- orthorhombic Ta4Mo2Zn3Ga (space group Amm2, No. 38): AM05 (remark: doubtful: it includes the strain energy of another functional's geometry) mixing enthalpy with respect to P4/mbm Ta2MoGa2 and P4/mbm Ta2MoZn2 -24.76 meV per atom